We ran r²SCAN+rVV10 on La₄O (Pm3̄m) and found that its formation energy per atom is -1.23 eV/atom.
When Zn₂SnGeAs₄ (I4̄) is calculated with r2SCAN, the formation energy per atom is -0.24 eV/atom.
When KZrVF₇ (Pnna) is calculated with r²SCAN+U, the formation energy per atom is -3.59 eV/atom.
We ran r2SCAN on Sc₂BiSe (P6₃/mmc) and found that its formation energy per atom is -1.26 eV/atom.
When In2BiP (I-42d) is calculated with HSE06+D3, the formation energy per atom is -0.09 eV/atom.
When KGa₃ (I4̄m2) is calculated with r2SCAN, the formation energy per atom is -0.23 eV/atom.
We ran r2SCAN on Y₃Au₄Ga₇ (Immm) and found that its formation energy per atom is -0.64 eV/atom.
When La3CuN3 (P4/mmm) is calculated with r²SCAN+rVV10, the formation energy per atom is -1.34 eV/atom.